{"compound": "Mg2CrTaO6", "space_group": "P21/m", "method": "r²SCAN+U", "average QTAIM atomic volume of Mg [Å3]": 4.9, "average QTAIM atomic volume of Cr [Å3]": 7.7, "average QTAIM atomic volume of Ta [Å3]": 8.8, "average QTAIM atomic volume of O [Å3]": 12.6}
{"compound": "tetragonal Mg2KRbSb2", "space_group": "P4mm, tetragonal", "method": "r²SCAN+rVV10", "ΔHf [eV per atom]": -0.7}